Ti<sub>2</sub>SrBaO<sub>6</sub> [Cm], P substitutional on O (site 3 of 4), 8.33% P-doped | GGA-PBEsol (remark: doubtful) | net spin magnetic moment per cell: 0.999 Bohr magnetons
ordered Sn<sub>0.2</sub>Si<sub>0.8</sub>C [R3m] | PET-OMat-S (machine-learned potential) | E<sub>f</sub>: 0.1 eV per atom
HfWN2 [P-6m2] | r2SCAN+rVV10 | density of states within about 0.4 eV of the Fermi energy: 0.157 states/eV per atom
rock-salt SrO [Fm-3m], (110) surface, 3.6 Å film | SevenNet-0+D3(BJ) (machine-learned potential) | surface formation energy: 1.0 J/m²
VSnSe4 [P2/m], sheet, 1 layer | PBE+D3(BJ) | electron work function: 5.4 eV
Zr<sub>2</sub>HfGeO<sub>8</sub> [P2/m] | GGA-PBEsol | mean electronic dielectric constant ε<sub>∞</sub>: 4.945 | direction-averaged n(0): 2.224
BiSb3SeTe5 [Cm] | PBE+D3(BJ) | calculated energy separation between the highest filled and lowest empty states: 0.113 eV
ordered GeS<sub>0.5</sub>Se<sub>0.5</sub>, neutral Se antisite on the Ge site (next to 2 S and 1 Se) in a sheet, supercell of 32 atoms | GGA-PBEsol (remark: doubtful) | electron affinity χ: 3.9 eV
CdI2-type MgI<sub>2</sub>, two-dimensional crystal, 1-layer slab | r2SCAN+D3(BJ) | effective mass of electrons: 0.40 m0
PtIrSi<sub>2</sub> (010) [P2<sub>1</sub>/m], thickness t = 7.1 Å | GGA-PBE | density of states within about 0.2 eV of the Fermi energy: 0.453 states/eV per atom
TaGe<sub>2</sub>, (0001)-oriented film, thickness ≈ 9 Å | r²SCAN | electron work function: 4.4 eV
ordered Ga<sub>0.5</sub>Al<sub>0.5</sub>As [Cm] | HSE06@PBE | calculated E<sub>g</sub>^dir: 1.652 eV
ordered Mg<sub>0.5</sub>Zn<sub>0.5</sub>O (010) [C2/m], thickness t = 6.0 Å | GGA-PBEsol | electron affinity χ: 3.9 eV
ordered WGe<sub>0.5</sub>Si<sub>1.5</sub> (010) [Cmmm], thickness t = 11.9 Å | r2SCAN+SOC (remark: doubtful: it includes the strain energy of another functional's geometry) | surface formation energy: 2.3 J/m²
ordered Sc<sub>0.5</sub>In<sub>0.5</sub>N [P4/nmm], neutral vacant N site (next to 1 In and 5 Sc), relative to the pure elements, supercell of 32 atoms | MACE-MPA-0 (machine-learned potential) | energy of formation: 3.2 eV
ordered NiGe<sub>0.5</sub>Si<sub>0.5</sub> [P2<sub>1</sub>/m] | PBE+rVV10L (remark: doubtful: it includes the strain energy of another functional's geometry) | E<sub>f</sub>: -0.4 eV per atom